DFT (r2SCAN) run on ScInAl2N4 in C2/m, no. 12, (001) plane strained biaxially by +1% finished: energy relative to the unstrained cell = 2.566 meV/atom, mean in-plane stress, positive in tension = 4.249 GPa
DFT-PBEsol run on Rh2O3(II)-type In2O3, ε_[010] = -0.75%, uniaxial finished: energy relative to the unstrained cell = 0.430 meV/atom, uniaxial stress, positive in tension = -1.483 GPa
MACE-MPA-0 (machine-learned potential) run on In3BN3P in P3m1, -1% biaxial strain in the (11-20) plane finished: energy relative to the unstrained cell = 1.617 meV/atom, mean in-plane stress, positive in tension = -1.685 GPa
r2SCAN+SOC run on AgAlTe2 in Pmn2_1, no. 31, (100) plane strained biaxially by +1.6% finished: energy relative to the unstrained cell = 3.519 meV/atom, mean in-plane stress, positive in tension = 1.107 GPa
SCAN+rVV10 run on wurtzite-derived Mg2PN3, ε_[001] = -0.5%, uniaxial finished: energy relative to the unstrained cell = 0.175 meV/atom, uniaxial stress, positive in tension = -0.788 GPa
r2SCAN-L run on InBi in P4/nmm, no. 129, (001) plane strained biaxially by +2.4% (remark: doubtful) finished: energy relative to the unstrained cell = 8.264 meV/atom
SevenNet-l3i5 (machine-learned potential) run on Fe2PtPd in P4/mmm, +2.4% biaxial strain in the (001) plane finished: energy relative to the unstrained cell = 8.469 meV/atom, mean in-plane stress, positive in tension = 3.697 GPa
PET-OMat-S+D3(BJ) (machine-learned potential) run on Mg5S3SeTe in Imm2, no. 44, strained +2.25% in shear between [100] and [010] finished: energy relative to the unstrained cell = 0.425 meV/atom, shear stress = 0.241 GPa
PBEsol+D3(BJ) run on wurtzite GaP in P6_3mc, no. 186, +3.6% (10-10) biaxial strain, out-of-plane dimension fixed finished: energy relative to the unstrained cell = 31.92 meV/atom, mean in-plane stress, positive in tension = 6.566 GPa
DFT (LDA) run on MgCu2SiS4 in Pmn2_1, no. 31, (010) plane strained biaxially by -3.6% finished: energy relative to the unstrained cell = 20.12 meV/atom, mean in-plane stress, positive in tension = -4.904 GPa
DFT-PBEsol run on SrAl2O4 in C2, no. 5, (010) plane strained biaxially by -1.5% finished: energy relative to the unstrained cell = 2.667 meV/atom, mean in-plane stress, positive in tension = -2.103 GPa
PET-OMAD-S (machine-learned potential) run on ZrSi2C3 in Imm2, +3% uniaxial strain along [010] finished: energy relative to the unstrained cell = 5.856 meV/atom, uniaxial stress, positive in tension = 4.950 GPa
DFT (r2SCAN) run on LiH in R3m, no. 160, (0001) plane strained biaxially by -4.5% finished: energy relative to the unstrained cell = 12.53 meV/atom, mean in-plane stress, positive in tension = -6.005 GPa
DFT-PBEsol run on ordered InP0.8Sb0.2 in I-4m2, no. 119, (001) plane strained biaxially by -3% finished: energy relative to the unstrained cell = 13.14 meV/atom, mean in-plane stress, positive in tension = -2.664 GPa
HISS run on CsZn4BiAs2 in P4/mmm, no. 123, ε_[001] = -2%, uniaxial finished: energy relative to the unstrained cell = 1.444 meV/atom, uniaxial stress, positive in tension = -0.905 GPa
MACE-MPA-0 (machine-learned potential) run on Ca2LaNbO6 in R3, no. 146, +2% (0001) biaxial strain, out-of-plane dimension fixed finished: energy relative to the unstrained cell = 10.11 meV/atom, mean in-plane stress, positive in tension = 5.204 GPa
DFT-PBEsol run on KCuH2 in C2/m, +3% uniaxial strain along [001] finished: energy relative to the unstrained cell = 1.577 meV/atom, uniaxial stress, positive in tension = 1.079 GPa
DFT-PBEsol run on wurtzite BeS, (0001) plane strained biaxially by -1% finished: energy relative to the unstrained cell = 2.123 meV/atom, mean in-plane stress, positive in tension = -2.414 GPa
SevenNet-0 (machine-learned potential) run on CsRbLa2O4 in P-6m2, no. 187, (0001) plane strained biaxially by -1.5% finished: energy relative to the unstrained cell = 5.149 meV/atom, mean in-plane stress, positive in tension = -2.692 GPa
MACE-MPA-0 (machine-learned potential) run on AlB2-type NbB2 in P6/mmm, +1.2% shear strain between [11-20] and [0001] finished: energy relative to the unstrained cell = 1.074 meV/atom, shear stress = 3.006 GPa
DFT (r2SCAN) run on BaSrCa2Sb2O in I4mm, no. 107, -3.6% (001) biaxial strain, out-of-plane dimension fixed finished: energy relative to the unstrained cell = 32.17 meV/atom, mean in-plane stress, positive in tension = -5.343 GPa
PET-OMAD-S (machine-learned potential) run on Pd4Se in P-42_1c, no. 114, +3.6% uniaxial deformation along [001], cell otherwise fixed finished: energy relative to the unstrained cell = 10.43 meV/atom, uniaxial stress, positive in tension = 5.654 GPa
PET-OMat-S (machine-learned potential) run on AcSCl in F-43m, -1% biaxial strain in the (111) plane finished: energy relative to the unstrained cell = 1.256 meV/atom, mean in-plane stress, positive in tension = -0.688 GPa
GFN1-xTB (tight binding) run on BN in F-43m, no. 216, (110) plane strained biaxially by +0.8% finished: energy relative to the unstrained cell = 2.321 meV/atom, mean in-plane stress, positive in tension = 7.812 GPa